Crystal & Case & Method & Remark & Transition-state level on the energy profile, with the gas-phase reactant as zero [eV] \\
\hline
SiI$_3$CH$_3$* → CH$_3$* + SiI$_3$* on Mo(110) & - & RPBE//rev-vdW-DF2 & it probably has a faster way to split; only an estimate, as no saddle converged; a reactant or product has no intact minimum & 0.09 \\
reaction Ru(EtCp)(dmpd)* → Ru(dmpd)* + (EtCp)* on Ru(0001) precovered with 7.5 O per nm² & 1.59 nm² cell, dmpd: 2,4-dimethylpentadienyl & r2SCAN+rVV10//rev-vdW-DF2 & the same calculation in rev-vdW-DF2 missed its lab check on clean surfaces' barriers; any barrier to entering the layer is left out; DFT didn't follow the whole path & -0.21 \\